| Compound | Symmetry | Theory | V/N [Å^3/atom] |
|---|---|---|---|
| NiPS₃ | C2/m | r2SCAN+rVV10 | 18.5 |
| K₂AlBrCl₄ | Pbcm | r2SCAN+rVV10 | 31.5 |